Simulation summary

Ti6Bi2As [#157], neutral As-on-Bi antisite defect, 27-atom cell by DFT (PBEsol) -> density of states within about 0.4 eV of the Fermi level 0.954 states/eV per atom
TaWMo2Se8 [#8] by r²SCAN+D3(BJ) -> density of states within about 0.4 eV of the Fermi level 0.296 states/eV per atom
Ti4C2AsSe [#187] by LAK -> density of states within about 0.4 eV of the Fermi level 0.434 states/eV per atom
SrRuGe3 [#107], Cu substituting for Ru, 1 in 5 by optB88-vdW -> density of states within about 0.4 eV of the Fermi level 0.461 states/eV per atom
Ti4CoCu3 [#99] by HSE06 hybrid DFT -> density of states within about 0.4 eV of the Fermi level 0.525 states/eV per atom
Hf7ZrC2N2 [#5] by r2SCAN meta-GGA -> density of states within about 0.4 eV of the Fermi level 0.405 states/eV per atom, energy of mixing from Zr4CN and Hf4CN in the I-4m2 structure -3.070 meV/atom
Co2PtNi3Al6 [#10] by r2SCAN meta-GGA -> density of states within about 0.4 eV of the Fermi level 0.330 states/eV per atom, spin polarisation near the Fermi level 5.22 %, largest spin moment on one atom 1.033 μB
TaVMoRu [P4mm], neutral V vacancy, 32-atom cell by HSE06 hybrid DFT -> density of states within about 0.4 eV of the Fermi level 0.428 states/eV per atom
Ti6CoGa2 [P-62m], neutral H interstitial, 27-atom cell by r²SCAN+rVV10 -> density of states within about 0.4 eV of the Fermi level 1.019 states/eV per atom
Ba2Pd6SiP [#166] by HSE06 hybrid DFT -> density of states within about 0.4 eV of the Fermi level 0.309 states/eV per atom
A15 Nb3Ir, Lu substituting for Ir, 12.5% Lu by r2SCAN meta-GGA -> density of states within about 0.4 eV of the Fermi level 0.760 states/eV per atom
In2Ga2Al2N3AsP2 [#1] by DFT (PBEsol) -> density of states within about 0.4 eV of the Fermi level 0.135 states/eV per atom, energy of mixing from Ga4Al2N3AsP2 and In4Al2N3AsP2 in the R3 structure -48.76 meV/atom
Ta3Nb8 [#12], neutral vacant Nb site (next to 7 Nb and 1 Ta), 33-atom cell by r²SCAN+SOC -> density of states within about 0.4 eV of the Fermi level 1.293 states/eV per atom
SrAg4Zn [#156] by r²SCAN+SOC -> density of states within about 0.4 eV of the Fermi level 0.381 states/eV per atom
LaYAgZn [F-43m], Au substituting for Ag, 1 in 8 by DFT (PBEsol) -> density of states within about 0.4 eV of the Fermi level 1.016 states/eV per atom
Sr2Pd4As3Sb [#115] by mBEEF -> density of states within about 0.4 eV of the Fermi level 0.477 states/eV per atom